First-principles data

[r2SCAN meta-GGA] MoFe2 Laves phase (P63/mmc), (10-11) surface, outermost layer half a layer of Fe, subsurface 2 Fe: local moment on the iron atoms nearest the surface = 3.04 μ_B
[r2SCAN+U] delafossite CuFeO2 (R-3m), (01-15) surface, outermost layer half a layer of Cu, subsurface O: local moment on the iron atoms nearest the surface = 3.88 μ_B
[r2SCAN+rVV10] AuCrTe4 (P2/m), (10-1) surface, outermost layer half a layer of Cr, subsurface Te: local moment on the chromium atoms nearest the surface = 3.03 μ_B
[r2SCAN+U] beta-LiVO(PO4), (001) surface, outermost layer half a layer of O, subsurface V, O, P, Li2O4, P, O, V and 4 O: local moment on the vanadium atoms nearest the surface = 0.70 μ_B
[r2SCAN meta-GGA] Np(P2S6)2 (I41/a), (110) surface, outermost layer S, subsurface 2 S, S, P, P and S: local moment on the neptunium atoms nearest the surface = 2.96 μ_B
[r2SCAN meta-GGA] FeSn2 (I4/mcm), (110) surface, outermost layer half a layer of Sn, subsurface Sn: local moment on the iron atoms nearest the surface = 2.73 μ_B
[r2SCAN meta-GGA] CrNbN (P4/nmm), (001) surface, ending in N over Nb: local moment on the chromium atoms nearest the surface = 1.24 μ_B
[r2SCAN meta-GGA] Np2Co2In (P4/mbm), (110) surface, outermost layer half a layer of In, subsurface Np: local moment on the neptunium atoms nearest the surface = 3.78 μ_B, local moment on the cobalt atoms nearest the surface = 1.29 μ_B
[r2SCAN meta-GGA] Ba2CoAuN (P4/mmm), (001) surface, outermost layer half a layer of CoAu, subsurface Ba2N: local moment on the cobalt atoms nearest the surface = 1.77 μ_B
[r2SCAN meta-GGA] Sr3Fe2O7 (I4/mmm), (103) surface, ending in O over half a plane of Sr and FeO: local moment on the iron atoms nearest the surface = 2.92 μ_B
[r2SCAN meta-GGA] ZrFeP (Pnma), (001) surface, outermost layer Fe, subsurface P: local moment on the iron atoms nearest the surface = 2.80 μ_B
[r2SCAN meta-GGA] YbSb2S4 (Pnma), (101) surface, outermost layer S, subsurface Sb: local moment on the ytterbium atoms nearest the surface = 0.51 μ_B